DFT results

Task: estimate the r2SCAN+rVV10 result for an isolated slab with 6 metal-atom layers built from bulk P21/c HfO2 in the (001) orientation (2×1 cell, bare, doped with 1 Al for Hf and 1 interstitial H per 53 Å² cell, dopants in the second cation layer) (remark: not checked against measurements).
Answer: mean effective coordination number (ECoN) of Al 5.8, average Al bond length 1.945 Å, mean Bader charge qB of aluminum 2.52 e, closest Al···H contact distance 2.42 Å and mean change of the bond vectors well away from the dopants 0.01 Å